First-principles data

β-Ga2O3 [No. 12], lanthanum substitutional on gallium, octahedral Ga site, neutral, 1e20 defects/cm³, averaged over directions
functional: PBEsol (partly with r2SCAN force constants) + T-matrix and Boltzmann transport
remark: the same calculation in r2SCAN missed its lab check
lattice thermal conductivity at 200 K: 16.3 W/(m K)
lattice thermal conductivity at 400 K: 9.08 W/(m K)
lattice thermal conductivity at 600 K: 6.42 W/(m K)

4H-SiC [P63mc], In on Si's site, 4H polytype, hexagonal (h) Si site, charge -1, no free-carrier scattering, 1e20 defects/cm³, averaged over directions
functional: PBEsol (partly with r2SCAN force constants) + T-matrix and Boltzmann transport
remark: the same calculation in r2SCAN missed its lab check on dopants that give free carriers; the defect's scattering is probably a little low; from a small supercell, whose images affect the defect strongly
lattice thermal conductivity at 200 K: 237 W/(m K)
lattice thermal conductivity at 400 K: 120 W/(m K)
lattice thermal conductivity at 600 K: 83.3 W/(m K)

MgO [Fm-3m], C on Mg's site, charge -2, 2 unpaired electrons, C relaxed off the site, like an interstitial beside a vacancy, no free-carrier scattering, 1e20 defects/cm³
functional: PBEsol (partly with r2SCAN force constants) + T-matrix and Boltzmann transport
remark: the same calculation in r2SCAN missed its lab check on dopants that give free carriers; the defect's scattering is probably a little low; leaves out scattering by the defect's spin or reorientation
lattice thermal conductivity at 200 K: 40.5 W/(m K)
lattice thermal conductivity at 400 K: 25.5 W/(m K)
lattice thermal conductivity at 600 K: 18.1 W/(m K)

corundum (Al2O3), vanadium substitutional on aluminum, charge -1, 3 unpaired electrons, no free-carrier scattering, 1e20 defects/cm³, averaged over directions
functional: HSE06 (partly with r2SCAN force constants) + T-matrix and Boltzmann transport
remark: the same calculation in r2SCAN missed its lab check on dopants that give free carriers; the defect's scattering is probably a little low; leaves out scattering by the defect's spin or reorientation
lattice thermal conductivity at 200 K: 59.5 W/(m K)
lattice thermal conductivity at 400 K: 23.6 W/(m K)
lattice thermal conductivity at 600 K: 15.4 W/(m K)

ZnInGaO4 [No. 160], cobalt substitutional on indium, ordered model, neutral, 1e20 defects/cm³, averaged over directions
functional: HSE06 (partly with r2SCAN force constants) + T-matrix and Boltzmann transport
remark: the same calculation in r2SCAN missed its lab check; the real, disordered material conducts heat much less well
lattice thermal conductivity at 200 K: 40.1 W/(m K)
lattice thermal conductivity at 400 K: 16.9 W/(m K)
lattice thermal conductivity at 600 K: 10.7 W/(m K)

zinc-blende Ge0.5Si0.5 [No. 216], phosphorus substitutional on germanium, ordered model, charge +1, no free-carrier scattering, 1e20 defects/cm³
functional: HSE06 (partly with r2SCAN force constants) + T-matrix and Boltzmann transport
remark: the same calculation in r2SCAN missed its lab check on dopants that give free carriers; the real, disordered material conducts heat much less well
lattice thermal conductivity at 200 K: 136 W/(m K)
lattice thermal conductivity at 400 K: 72.4 W/(m K)
lattice thermal conductivity at 600 K: 50.2 W/(m K)

C [Fd-3m], interstitial Mn, charge +1, no free-carrier scattering, 1e20 defects/cm³
functional: r2SCAN + T-matrix and Boltzmann transport
remark: this method missed its lab check on dopants that give free carriers; rough, as a distortion around the defect is nearly unstable
lattice thermal conductivity at 200 K: 513 W/(m K)
lattice thermal conductivity at 400 K: 302 W/(m K)
lattice thermal conductivity at 600 K: 284 W/(m K)

zinc-blende GaAs [F-43m], Ba on Ga's site, charge -1, Ba relaxed off the site, no free-carrier scattering, 1e20 defects/cm³
functional: r2SCAN + T-matrix and Boltzmann transport
remark: this method missed its lab check on dopants that give free carriers; the defect's scattering is probably a little low; rough, as an atom is too loosely held to be harmonic
lattice thermal conductivity at 200 K: 18.2 W/(m K)
lattice thermal conductivity at 400 K: 12.3 W/(m K)
lattice thermal conductivity at 600 K: 9.32 W/(m K)